Formula & Space group & Case & Method & Bulk modulus [GPa] \\
\hline
Rb2SrCaAsP & Pmm2 & 1 + 1 superlattice & DFT-r2SCAN & 22 \\